Computed values

Compound  Symmetry  Theory  Calculated direct gap E_g^dir [eV]
EuRuO4  #60  r²SCAN  0.35